DFT results

compound; space group; theory; remark; excess enthalpy over a mechanical mixture of P63/mmc AgF and P63/mmc KF [meV atom⁻¹]
K3AgF4; No. 194; optPBE-vdW; doubtful: it includes the strain energy of another functional's geometry; 16.27